Within HSE, defect chalcopyrite CdGa2Te4 in I-4 is found to have a calculated band gap Eg of 2.02 eV. Within HSE, Sr3B2S6 in C2/c is found to have a calculated band gap Eg of 3.30 eV. Zn2ScSbO6 in R3 was studied in HSE, where its calculated band gap Eg equals 4.52 eV. Within HSE, K3Cu3As2 in R-3m is found to have a calculated band gap Eg of 2.06 eV. Ga2Mg2N4Sr in Cm, #8 was studied in HSE, where its calculated band gap Eg equals 2.99 eV. CMo3Ni3 in Fd-3m, #227 was studied in r²SCAN, where its calculated band gap Eg equals 0.00 eV. Within HSE, Mg2ZnTe3 in Cmc21 is found to have a calculated band gap Eg of 3.03 eV. Within r²SCAN, BMnSi in P21/m, #11 is found to have a calculated band gap Eg of 0.00 eV.